Calculated properties

Within r2SCAN, ordered In0.8Ga0.2P [No. 160] is found to have a softest optical mode frequency at q = 0 (negative if unstable) of 41.37 cm^-1, an average lattice thermal conductivity at 300 K of 35.13 W m⁻¹ K⁻¹, a basal-plane (⊥ c) lattice thermal conductivity at T = 300 K of 37.46 W m⁻¹ K⁻¹ and an isotopically pure lattice thermal conductivity κ_pure at 300 K, averaged over x, y and z of 35.51 W m⁻¹ K⁻¹.
Within PBEsol, BaNiGa2 [No. 166] is found to have a basal-plane resistivity scaling figure of merit (ρ_0λ) of 9.958 10⁻¹⁶ Ω m² and a bulk resistivity × MFP, c direction of 18.23 10⁻¹⁶ Ω m².
Within MACE-MPA-0 (machine-learned potential), CuPt-ordered Ga2PAs [R3m] (-0.5% biaxial strain in the (0001) plane) is found to have an average volume per atom of 22.0 Å3/atom.
Within vdW-DF-C09, Pt3Ni2Cu [No. 123] is found to have a magnetization M of 0.29 μB/atom.
Within PBEsol+SOC, IrB [P-6m2] is found to have a D(E) averaged from about 0.2 eV below to about 0.2 eV above E_F of 0.390 states/eV per atom and a mean Fermi velocity ⟨v_F⟩ of 4.074 10⁵ m/s.
Within WC, tetragonal SrCuO2 is found to have a D(E) averaged from about 0.2 eV below to about 0.2 eV above E_F of 0.178 states/eV per atom and a mean Fermi velocity ⟨v_F⟩ of 6.752 10⁵ m/s.
ReB2-type RuB2 was studied in PBEsol+DMFT, where its maximum long-time d-shell magnetic moment in the paramagnetic phase equals 0.093 Bohr magnetons, its highest instantaneous on-site magnetic moment of the d electrons equals 1.526 Bohr magnetons and its effective mass enhancement equals 1.103.
ZrHfGe2O8 [No. 71] (P = 5 GPa) was studied in PET-OMat-S (machine-learned potential), where its softest optical mode frequency at q = 0 (negative if unstable) equals -54.18 cm^-1.
Mo2O2I7Br [No. 1] was studied in rVV10, where its average volume per atom equals 30.3 Å3/atom.
Within r2SCAN, In4Al3P6Sb [No. 8] is found to have an E_f of -0.47 eV/atom.
VTiCN [I41md] was studied in optB88-vdW (remark: doubtful: it includes the strain energy of another functional's geometry), where its E_f equals -1.20 eV/atom.
SrMg5 [P6/mmm] was studied in HSE06, where its average volume per atom equals 28.1 Å3/atom.
Within r2SCAN, PtSn2 [No. 58] is found to have a theoretical density of 10.26 g/cm^3, an average nearest-neighbor distance ⟨d_NN⟩ of 2.693 Å, an a of 6.150 Å, a b-axis length of 6.516 Å, a unit-cell edge length c of 3.494 Å and a mean Sn-site bond distance (CN = 6) of 3.004 Å.
Within PBEsol+D3(BJ), Li2SrPbSb2 [No. 164] is found to have an E_f of -0.68 eV/atom.
Within PBEsol, TiTaWMo [Pmmm] is found to have a softest optical mode frequency at q = 0 (negative if unstable) of 125.3 cm^-1, a total EPC strength λ of 0.776 and a mean free path of electrons at 300 K of 4.191 nm.
TaWMo2P4 [No. 42] was studied in HSE06, where its E_f equals -0.75 eV/atom.